{"formula": "In3GaAl2N6", "sg": "P3m1", "case": "neutral N vacancy (site 2 of 6), 36-atom cell", "xc": "GGA-PBEsol", "remark": "doubtful", "M_tot per cell [μ_B]": 0.125, "largest on-site spin moment [μ_B]": 0.007}
{"formula": "monoclinic BaBiO3", "sg": "C2/m", "xc": "GGA-PBE", "DOS within ~0.4 eV of EF [states/eV per atom]": 0.069}
{"formula": "TaSe2", "case": "Y substituting for Ta in a sheet, 25% Y", "xc": "GGA-PBE", "WF [eV]": 5.55}
{"formula": "orthorhombic ZrAl₂O₅", "sg": "Cmcm, orthorhombic", "xc": "r²SCAN", "electron effective mass [mₑ]": 1.49}